Calculated properties

According to GGA-PBEsol, Mg3PbSe4 (I-42m) has a ΔHf of -0.95 eV/atom.
According to r²SCAN, Nb4N3 (R-3m) has a ΔHf of -1.01 eV/atom.
At the r2SCAN+D3(BJ)-ATM level, Ag2CuTaTe4 (P-42m) shows a ΔHf of -0.26 eV/atom.
According to GGA-PBEsol, ordered Rb1.5K1.5TeF (Fmmm) has a ΔHf of -1.70 eV/atom.
According to r2SCAN+rVV10, ordered MoSe1.75S0.25 (Cm) has a ΔHf of -0.68 eV/atom.
At the r2SCAN+rVV10 level, MoV2S4Se2 (P-3m1) (remark: doubtful) shows a ΔHf of -0.91 eV/atom.
At the LDA level, MgAs2 (P2_1/m) (remark: doubtful: it includes the strain energy of another functional's geometry) shows a ΔHf of -0.18 eV/atom.
At the LDA level, Ga2TaBiO8 (Cmmm) (remark: doubtful: it includes the strain energy of another functional's geometry) shows a ΔHf of -2.13 eV/atom.
According to r2SCAN+D3(BJ)-ATM, ScIn3O6 (Pmn21) (remark: doubtful: it includes the strain energy of another functional's geometry) has a ΔHf of -2.19 eV/atom.
At the MACE-MPA-0 (machine-learned potential) level, TaTi2SiC4 (P3m1) shows a ΔHf of -0.13 eV/atom.
According to PET-MAD-S 1.6 (machine-learned potential), In6PN4Sb (P3m1) has a ΔHf of 0.00 eV/atom.
At the r²SCAN level, CdGaAlSTe2Se (P1) shows a ΔHf of -0.71 eV/atom.
According to LDA, InAl4As4Sb (R3m) has a ΔHf of -0.35 eV/atom.
According to GGA-PBEsol, BaLuB2O6 (R-3) has a ΔHf of -2.76 eV/atom.
According to SOGGA, Ti3Zn2Cd (Cmmm) has a ΔHf of -0.12 eV/atom.
At the r2SCAN+D4 level, ordered GaP0.2As0.4Sb0.4 (R3m) shows a ΔHf of -0.31 eV/atom.
Experiment gives AlSb (zincblende, F-43m) a formation enthalpy of -50.2 kJ/mol (300 K). According to RPA@r2SCAN, wurtzite aluminum antimonide (P6_3mc) has a ΔHf of -0.32 eV/atom.
At the GGA-PBEsol level, TiVSi2 (Pmc2_1) shows a ΔHf of -0.64 eV/atom.
At the rVV10 level, ordered BiSeI0.5Br0.5 (Pm) shows a ΔHf of -0.64 eV/atom.
According to GGA-PBEsol, ordered Be2ZnS1.5Se1.5 (P3m1) has a ΔHf of -0.83 eV/atom.
According to r²SCAN, ordered In0.2Ga0.8Sb (I-4m2) has a ΔHf of -0.22 eV/atom.
According to LDA, LaCd3Al2 (P6/mmm) has a ΔHf of -0.20 eV/atom.
According to GGA-PBEsol, AlGa3As2Sb2 (C2) has a ΔHf of -0.22 eV/atom.
According to GGA-PBEsol, Hf2GaB6 (P6/mmm) has a ΔHf of -0.49 eV/atom.
At the r2SCAN+rVV10 level, LuTlSSe (P-6m2) shows a ΔHf of -1.64 eV/atom.
At the r²SCAN level, Ti3Ta2NbW3Al3 (Cmm2) shows a ΔHf of -0.25 eV/atom.
According to r²SCAN, BeGePAs (I212121) has a ΔHf of -0.29 eV/atom.
At the MACE-MPA-0 (machine-learned potential) level, InAu2Sb (Pm) shows a ΔHf of -0.13 eV/atom.
At the r²SCAN level, Pd3B2 (R-3c) shows a ΔHf of -0.15 eV/atom.
At the HSE level, Zr3Ir6Fe2Co (C2/m) (remark: doubtful: the cell isn't fully relaxed) shows a ΔHf of -0.73 eV/atom.
According to HSE, Ag3VS3Se (R3m) has a ΔHf of -0.48 eV/atom.
According to PET-OMat-S (machine-learned potential), LaRhSiN (P4/nmm) has a ΔHf of -1.31 eV/atom.